Simulation summary

According to r²SCAN, ScTi2NiCu2Al3 [Amm2] has a DOS(E_F) of 0.59 per eV per atom.

At the r²SCAN level, VFeRuZn [F-43m] shows an unscreened Drude plasma frequency ħω_p of 2.30 eV, an energy of the lowest-lying plasmon of 7.66 eV, a solar energy absorption of an opaque layer of 37 %, a luminous transmittance T_lum for a 10 nm thin film of 12 % and an average interband ε₂ between 800 and 2500 nm of 53.